Q: What does harmonic transition-state theory on RPBE//rev-vdW-DF2 give for the reaction Ni(CH2CHCH2)(Cp)* → Ni(CH2CHCH2)* + (Cp)* on Si-terminated NiSi2(111) (remark: DFT didn't follow the whole path)?
A: The log₁₀ of the forward rate constant kf (s⁻¹) at 200 °C is 8.4, the log₁₀ of the forward rate constant kf (s⁻¹) at 300 °C is 9.2, the log₁₀ of the forward rate constant kf (s⁻¹) at 400 °C is 9.8, the log10 kb (s⁻¹ per site, unit coverages) at 300 °C is -1.8 and the log10 of the reaction probability per incident gas molecule at 300 °C is -5.6.

Task: estimate the harmonic transition-state theory on rev-vdW-DF2 result for decomposition of adsorbed CH₂C(O)O to adsorbed CH₂ and adsorbed CO₂ on the Ru(0001) surface (remark: this method missed its lab check on barriers).
Answer: log₁₀ of the forward rate constant kf (s⁻¹) at 200 °C 3.0, log₁₀ of the forward rate constant kf (s⁻¹) at 300 °C 4.9, log₁₀ of the forward rate constant kf (s⁻¹) at 400 °C 6.3 and log10 kb (s⁻¹ per site, unit coverages) at 300 °C 5.5

Q: What does harmonic transition-state theory on RPBE//rev-vdW-DF2 give for the reaction Mo(N(CH3)2)4* + H* → Mo(N(CH3)2)3* + HN(CH3)2* on Mo(321) (remark: the barrier may be far too high, as the path may not begin at the reactant's lowest pose; only an estimate, as no saddle converged; further bonds break past the saddle)?
A: The log10 of the forward rate coefficient in s⁻¹ per surface site at 200 °C, for unit coverages of the reactants is 3.6, the log10 of the forward rate coefficient in s⁻¹ per surface site at 300 °C, for unit coverages of the reactants is 5.1, the log10 of the forward rate coefficient in s⁻¹ per surface site at 400 °C, for unit coverages of the reactants is 6.3 and the log10 kb (s⁻¹ per site, unit coverages) at 300 °C is -5.8.

Task: estimate the harmonic transition-state theory on r²SCAN+rVV10//rev-vdW-DF2 result for the reaction Rh(MeCp)(chd)* → Rh(cyclo[C(CH2)CHCHCHCH])(chd)* + H* on Rh(211) (chd: 1,3-cyclohexadiene) (remark: the same calculation in rev-vdW-DF2 missed its lab check on barriers; the slab's lower magnetic state isn't used).
Answer: log₁₀ of the forward rate constant kf (s⁻¹) at 200 °C 9.4, log₁₀ of the forward rate constant kf (s⁻¹) at 300 °C 10.0, log₁₀ of the forward rate constant kf (s⁻¹) at 400 °C 10.4 and log10 of the reaction probability per incident gas molecule at 300 °C 0.0